DFT results

We ran DFT-r2SCAN on Pt₃Ni₂Sr (P6/mmm) and found that its calculated band gap is 0.0 eV.